Computed values

When the reaction pyridine → C5H4N* + H* (by C-H scission) on clean (111) surface of platinum (A = 1.07 nm² per cell) is calculated with r2SCAN+rVV10 (remark: this method missed its lab check on barriers; its electronic state is in doubt), the barrier height measured from the adsorbed state is 1.06 eV and the transition-state energy referenced to the reactants at infinite separation is -1.03 eV.
We ran LDA on layered hexagonal (held flat) ZnO with Mg on 33.3% of the cation sites (clamped to the wurtzite phase's (0001) plane at +3% biaxial strain, one quasi-random Zn32Mg16O48 cell) (remark: not checked against measurements) and found that its unit-cell parameter a is 3.301 Å and its unit-cell parameter c is 4.462 Å.
When one Ar atom in amorphous Al3O3N (at one cell's lowest site, centred 2.14 Å from the nearest atom of the undisturbed glass, closest contact Ar to O 2.50 Å, at rest) is calculated with r2SCAN+rVV10 (remark: a learned potential made the glass), the highest harmonic vibrational wavenumber of the guest in the rigid glass is 310 1/cm, the 2nd highest harmonic eigenfrequency of the guest with the glass immobilised is 160 1/cm and the 3rd highest harmonic frequency of the guest (host atoms fixed) is 90 1/cm.
When one NO molecule in hydrogenated amorphous SiCN with 39 atomic percent hydrogen (simulated as Si₃₆N₂₂C₂₈H₅₄) (bottleneck in one cell, ring of 12 Si + 5 C + 7 N, center 1.37 Å from the closest atom of the pristine glass, closest contact d(O–H) = 2.02 Å) is calculated with rev-vdW-DF2 on r2SCAN+rVV10 geometries (remark: not checked against measurements; the glass is a bond-switching model; the search can miss sites where the gas takes an electron or reacts; the top is approximate, as no saddle converged), the activation energy of permeability (peak of the lowest-barrier path across the glass, gas-phase reference) is 1.08 eV and the activation energy for diffusion, from the most stable site to the top of the easiest path through the glass is 1.51 eV.
When H_O in a-InGaZnO₄ (cooling rate 270 K/ps) (total charge -1, r(Ga–H) = 1.57 Å, r(H···O) = 2.66 Å to the nearest O) is calculated with r2SCAN (remark: a learned potential made the glass; this method's wavenumbers just missed their lab check), the highest harmonic vibrational frequency of H is 1871 1/cm and the H Bader charge is -0.42 e.
We ran RPBE//rev-vdW-DF2 on Ta(NH₂)(HF)F₃* → Ta(NH₂)F₃* + HF* on TaN(101̄1) (ε phase, N-term.) (remark: freeing the products takes more than this barrier; a reactant or product has no intact minimum; the top lies below the separated reactants or products) and found that its ETS − EIS, with the adsorbed reactant as initial state is -0.02 eV.
We ran PBEsol ΔSCF on r2SCAN+rVV10 geometries on a Cl atom (bonded to Mo, and to 2 Ru of the surface) of intact adsorbed MoOCl4 on O(2×2)/Ru(0001) surface with hcp-site O at 1/4 ML coverage (surface coverage 0.99 nm⁻²) (remark: not checked against measurements; at best metastable, as a reacted form is lower) and found that its Cl 2p3/2 CLS vs. Mo-bonded Cl in gas-phase MoOCl₄ (WF of the adsorbate-free surface added) is -1.59 eV.
When the neutral V_Co defect in CoAl (cobalt aluminide) [Pm3̄m, no. 221] (Co chemical potential set to that of the pure element) is calculated with PBEsol on rescaled r2SCAN geometries (remark: not checked against measurements; run without spin, though r2SCAN would give the crystal moments), the defect formation enthalpy ΔHf is 1.10 eV.
When the gas-phase dissociative ionization e⁻ + BH2(vinyl) → BH2⁺ + C2H3 + 2 e⁻ is calculated with CCSD(T)//ωB97X-D3(BJ) (remark: not checked against measurements), the minimum energy thermochemically required for the reaction at 0 K is 13.20 eV.
When rutile TiO2 with 1 Hf for Ti in 8 formula units ((110) film at -2% biaxial strain, space group C2/m, the ideal rutile cell's axes a ≤ b) is calculated with PBEsol on r2SCAN+rVV10 geometries (remark: not checked against measurements; for one orientation of the dopants), the ⟨Z*aa⟩ of Ti is 6.06 e, the average Z*bb(Ti) is 6.06 e, the mean Ti Born charge Z* parallel to the c axis is 7.38 e, the ⟨Z*aa⟩ of Hf is 5.92 e, the average Z*bb(Hf) is 5.92 e and the mean Hf Born charge Z* parallel to the c axis is 6.98 e.
We ran B3LYP-D4/C-PCM on INT2 for Ge–O bond cleavage in Ge(OH)₂F-OGe(OH)₃ (GeO₂ cluster model) by aqueous HF₂⁻ (3 further explicit waters, etchant at 1 mol/L, associative path; at this point: adduct) and found that its Ge–O(leaving group) distance is 1.904 Å.
When the CsCl-type NiAl Σ75 (3 4̄ 0)/(2 1̄1 10) asymmetric grain boundary (θ = 52.2°) with C solute atoms (putative ground state, 3.25 solutes/nm²) is calculated with PBEsol (remark: not checked against measurements; the solute changed the boundary's structure), the average ΔE_seg per solute relative to the lowest-energy bulk site in NiAl (negative values favor segregation) is -1.86 eV.
We ran LAK + Landauer transport on interstitial O at the asymmetric 35.4° grain boundary (1 -4 1)/(-11 -4 5) (Σ27) in bcc Mo (site ranked 2 of 87 from the most stable by a learned potential, 0.79 solute atoms per nm²) (remark: the same calculation in r2SCAN missed its lab check on pure metals' clean boundaries; the solute changed the boundary's structure) and found that its RA_doped − RA_clean is 0.050 fΩ m², its area-specific resistance is 1.05 fΩ m², its mean electron reflectance with the (1 4̄ 1) grain as the incident side is 55.6 %, its mean electron reflectance with the (1̄1 4̄ 5) grain as the incident side is 54.8 % and its Landauer conductance divided by cross-sectional area is 0.5270 ×10¹⁵ S/m².
When the aqueous-phase reaction of HF plus H₃O⁺ with the tin silicate model cluster Sn(OH)₃–OSi(OH)₃ that breaks the Sn–O bond (3 extra explicit H2O, [preassociated etchant] = 1 M, via initial coordination of the entering group to the metal) is calculated with r2SCAN-D4/SMD//B3LYP-D4 (remark: this method missed its lab check; the metal has fewer neighbors than in many solids, so may react far more easily than its film; the metal may hold too few waters; ωB97M-V's barriers on metals are below measured ones; forms with a further bridge, which can be much lower, were left out), the ΔG‡ at 25 °C (maximum rise in G from the reactants or any prior minimum) is 66.2 kJ mol⁻¹ and the log10 of the per-bond transition state theory rate in s⁻¹ at 25 °C with 1 M preformed etchant complex is 1.2.
When gaseous Ni(NMe2) (name: (dimethylamido)nickel) is calculated with B2GP-PLYP-D3(BJ)//ωB97X-D3(BJ) (remark: not checked against measurements; the double hybrid and the other functionals disagree; spin-contaminated; an electronic state is unsure), the vertical IE is 5.93 eV and the adiabatic ionization energy (AIE) is 5.87 eV.
When one added water molecule (whole or as two hydroxyls) in amorphous In-Zn oxide (In:Zn = 2:1) (at a site beside a void where it rests at charge 0 as two hydroxyls, with O bonded to In at 2.20 Å, In at 2.31 Å, In at 2.40 Å, and O bonded to Zn at 2.02 Å, In at 2.26 Å) is calculated with HSE06 (relaxed in HSE06) (remark: a learned potential made the glass; not checked against measurements, and a related check on crystals missed; one site in one model), the relative energy of the two-OH form (intact molecule taken as zero) is -0.28 eV.